Calculated properties

| Formula | Space group | System | Functional | d(W–C) of the most stretched bond at shear strain γ = 0% [Å] | d(W–C) of the most stretched bond at shear strain γ = 1.4% [Å] | d(W–C) of the most stretched bond at shear strain γ = 3.5% [Å] | d(W–C) of the most stretched bond at shear strain γ = 7% [Å] | d(W–C) of the most stretched bond at shear strain γ = 10.5% [Å] | d(W–C) of the most stretched bond at shear strain γ = 12.2% [Å] |
|---|---|---|---|---|---|---|---|---|---|
| tungsten carbide | P-6m2 | structure type WC, shear plane (10-10), shear direction [0001], other σij = 0 | r²SCAN | 2.199 | 2.215 | 2.240 | 2.290 | 2.355 | 2.399 |